Calculated properties

- Sb₈S₃ (R3̄m): r²SCAN+rVV10 heat of formation -0.09 eV atom⁻¹
- CaPt2Al2 (P4/nmm): r²SCAN heat of formation -1.11 eV atom⁻¹
- TiIrSi (Pnma): r²SCAN, quasi-harmonic to first order average linear CTE at 300 K (r2SCAN) 7.5 10⁻⁶/K, mean αL (r²SCAN, 300–1000 K) 8.2 10⁻⁶/K, Grüneisen γ (300 K, r²SCAN) 1.91, αV BT (300 K, r²SCAN) 4.93 MPa/K
- Y3TaO7 (C2221): r²SCAN compression modulus 148 GPa
- cubic double perovskite Sr₂CrTaO₆: r²SCAN calculated density 6.83 g/cc, E_hull (compound itself excluded from the hull) -63 meV/atom, cohesive energy of the solid 6.36 eV atom⁻¹
- PbPd₂O₄ (I4₁/a): r²SCAN heat of formation -0.80 eV atom⁻¹
- BaAu₂Zn₃ (C2/m), interstitial N atom: r²SCAN binding energy Eb of one inserted N atom -0.86 eV, ΔV_rel(N_i) 5.5 Å^3, net spin moment change of the simulation cell after inserting one nitrogen atom 0.00 μB
- ordered Hf₀.₅Zr₀.₅N (R3̄m), temperature: 1600: PET-MAD, by classical dynamics at 300 K linear CTE at 300 K (MD, universal potential) 9.3 10⁻⁶/K